{"formula": "HEtCp molecule adsorbed on the (10-15) surface of ruthenium", "case": "EtCpH: 1-ethylcyclopentadiene", "xc": "RPBE//rev-vdW-DF2", "remark": "the same calculation in rev-vdW-DF2 missed its lab check", "adsorption energy ΔE_ads (exothermic negative) [eV]": -1.35, "reaction energy of formation from gaseous CH4 and gaseous H2 [eV]": 6.59}
{"formula": "MeOH adsorbed on hydroxylated monoclinic HfO2(-111), with 2.3 terminal OH and 2.3 bridging OH per nm²", "case": "associative (non-dissociative) adsorption at 0.76 nm⁻²", "xc": "RPA@PBEsol//r²SCAN+rVV10", "remark": "not checked against measurements", "adsorbate binding energy E_b (more negative = stronger binding) [eV]": -1.31}